DFT results

Q: What does ωB97M-V//ωB97X-D3(BJ) give for gaseous Ta(NEtMe)⁺ (rearranged, cation of: (ethylmethylamido)tantalum) (remark: a ground state's spin is unsure)?
A: The ground-state spin multiplicity is 4.

Task: estimate the ωB97M-V//ωB97X-D3(BJ) result for gaseous RhCl2.
Answer: ground-state spin multiplicity 4

Task: estimate the ωB97M-V//PBE0-D3(BJ) result for gaseous CoCp(C2H4)2.
Answer: ground-state spin multiplicity 1

Task: estimate the ωB97M-V//ωB97X-D3(BJ) result for gaseous ReMe⁺ (cation of: methylrhenium).
Answer: ground-state spin multiplicity 6

Task: estimate the ωB97M-V//ωB97X-D3(BJ) result for gaseous MoBr(CO)3 (name: bromotricarbonylmolybdenum).
Answer: ground-state spin multiplicity 2

Q: What does ωB97M-V//ωB97X-D3(BJ) give for gaseous Ru(CH3C(CH2)CHC(CH2)CH2)(EtCp)?
A: The ground-state spin multiplicity is 2.

Task: estimate the ωB97M-V//ωB97X-D3(BJ) result for gaseous RhF5⁺ (cation of: rhodium pentafluoride).
Answer: ground-state spin multiplicity 4

Task: estimate the ωB97M-V//PBE0-D3(BJ) result for gaseous [RhCl(cod)]2 (cod: 1,5-cyclooctadiene).
Answer: ground-state spin multiplicity 1

Q: What does ωB97M-V//ωB97X-D3(BJ) give for gaseous Si(NH2) (name: amidosilicon)?
A: The ground-state spin multiplicity is 2.

Q: What does ωB97M-V//ωB97X-D3(BJ) give for gaseous PdH (name: palladium monohydride)?
A: The ground-state spin multiplicity is 2.

Q: What does ωB97M-V//ωB97X-D3(BJ) give for gaseous NO⁻ (anion of: nitric oxide)?
A: The ground-state spin multiplicity is 3.

Q: What does ωB97M-V//ωB97X-D3(BJ) give for gaseous MoH4⁻ (anion of: molybdenum tetrahydride)?
A: The ground-state spin multiplicity is 4.

Q: What does ωB97M-V//PBE0-D3(BJ) give for gaseous MoOBr3?
A: The ground-state spin multiplicity is 2.

Q: What does ωB97M-V//ωB97X-D3(BJ) give for gaseous SnI⁻ (anion of: tin monoiodide)?
A: The ground-state spin multiplicity is 3.

Q: What does ωB97M-V//ωB97X-D3(BJ) give for gaseous NbF⁺ (cation of: niobium monofluoride)?
A: The ground-state spin multiplicity is 4.

Q: What does ωB97M-V//PBE0-D3(BJ) give for gaseous ZrMe2 (remark: spin-contaminated; a ground state's spin is unsure)?
A: The ground-state spin multiplicity is 1.